DFT results

AuScBa (#129), hafnium incorporated on the scandium sublattice (Hf_{Sc}), sublattice concentration 1/8; HSE06 (remark: doubtful: it includes the strain energy of another functional's geometry); energy of substitution: 0.63 eV
In2SbBi (#115), magnesium incorporated on the indium sublattice (Mg_{In}), sublattice concentration 1/16; PBEsol; calculated highest occupied to lowest unoccupied eigenvalue gap: 0.000 eV